Crystal, Space group, Method, Mean distance between the yttrium site and the 5 closest atoms [Å]
Y2NiZnO6, C2/m, DFT-PBEsol, 2.285